Computed values

Q: What does DFT-LDA give for ScInGa4Al6N12 (space group P1) (remark: doubtful: it includes the strain energy of another functional's geometry)?
A: The mixing energy relative to InGa2Al3N6 and ScGa2Al3N6 in the Cm structure is -1.723 meV per atom.